{"compound": "tetragonal Cs₂PoI₆", "space_group": "I4/m", "method": "r2SCAN", "unit-cell edge length a [Å]": 8.458, "cell parameter along the c axis [Å]": 12.09, "calculated density [g/cm³]": 4.747, "mean distance to the closest neighbouring atom [Å]": 3.257, "shortest Po nearest-neighbour distance [Å]": 3.011, "maximum distance from Po to its first-shell neighbors [Å]": 3.012}
{"compound": "AuCu2VSe4", "space_group": "P-42m", "system": "on the lattice of AgCu2VSe4", "method": "PBEsol", "theoretical minimum direct band gap [eV]": 0.988}
{"compound": "hexagonal Ti₄GeC₂P", "space_group": "P-6m2", "system": "on the lattice of Hf4GeC2P", "method": "HSE06", "remark": "doubtful: the average over energy may be far from the value at the Fermi level itself, and can even change the other way", "electronic density of states near the Fermi level (within about 0.2 eV) [states/eV per atom]": 0.317}
{"compound": "orthorhombic AcLi₂BSe₂S₂", "space_group": "Fmm2", "method": "PBEsol", "electron effective mass m* [mₑ]": 0.43}
{"compound": "Mg2GeO4", "space_group": "Fd-3m", "system": "-2% biaxial strain in the (001) plane", "method": "PBEsol", "energy relative to the unstrained structure [meV per atom]": 7.844, "average in-plane normal stress (+ tensile, − compressive) [GPa]": -6.415}
{"compound": "Bi6WO12", "space_group": "R-3", "method": "r2SCAN", "average ε∞": 6.025, "directionally averaged long-wavelength refractive index": 2.455, "birefringence n∥ − n⊥ relative to the optic axis": 0.010}
{"compound": "tetragonal ordered Sn₀.₁Si₀.₉", "space_group": "I-4", "system": "on the lattice of GeSi9", "method": "MS1", "theoretical minimum direct band gap [eV]": 1.634}
{"compound": "rhombohedral ordered Mg₀.₄Hg₀.₆S", "space_group": "R-3m", "method": "HSE06", "theoretical electronic band gap [eV]": 0.0}
{"compound": "orthorhombic In₃CuRh₂", "space_group": "Cmmm", "method": "PBEsol", "atomic volume [Å^3/atom]": 16}
{"compound": "hexagonal TiGe₂", "space_group": "P6₂22", "method": "PBEsol+DMFT", "maximum long-time d-shell magnetic moment in the paramagnetic phase [Bohr magnetons]": 0.112, "instantaneous d-shell moment (maximum over sites) [Bohr magnetons]": 1.639, "ratio of the quasiparticle effective mass to the band mass": 1.118}
{"compound": "rhombohedral GeSc₂Te₄", "space_group": "R-3m", "system": "+1% biaxial strain in the (0001) plane", "method": "HSE06", "theoretical minimum direct band gap [eV]": 1.522}
{"compound": "HfPbSi2CGe3", "space_group": "Cm", "method": "HSE06", "heat of formation [eV per atom]": 0.3}